cubic Ti3AlCo4 (Im-3m) was studied in MS2 (remark: doubtful: it includes the strain energy of another functional's geometry), where its excess enthalpy over a mechanical mixture of Pm-3m TiCo and Pm-3m AlCo equals -22.88 meV per atom. Within MS2, cubic TiAl3Co4 (Im-3m) (remark: doubtful: it includes the strain energy of another functional's geometry) is found to have an excess enthalpy over a mechanical mixture of Pm-3m TiCo and Pm-3m AlCo of 7.482 meV per atom.